Computed values

According to DD-PBE0 on HSE06 geometries, a gallium-for-silicon substitution (GaSi) in β-silicon carbide (3C polytype, charge 0, spin 1/2, about C3v symmetry, nucleus: C with 3 Si at 1.85 to 1.87 Å and 1 Ga at 1.98 Å, 3.29 Å from the atom with the most spin, mean of 3 alike) has an isotropic ¹³C hyperfine coupling constant of 2.05 MHz, an axial component b of the carbon-13 hyperfine tensor (A∥ = a + 2b) of 5.25 MHz and a Voronoi atomic spin population ρ of 0.047 electrons. According to PBEsol on HSE06 geometries, a complex of a substitutional boron impurity and a substitutional oxygen impurity (BC–OC) in diamond (carbon) (charge -2, spin 1/2, about C1 symmetry, nucleus: C with 4 C at 1.47 to 1.55 Å, 1.47 Å from the atom with the most spin, the lower in isotropic coupling's size of 2 such) has an isotropic ¹³C hyperfine coupling constant of -14.2 MHz, an axial component b of the carbon-13 hyperfine tensor (A∥ = a + 2b) of 0.92 MHz and a Voronoi atomic spin population ρ of 0.002 electrons.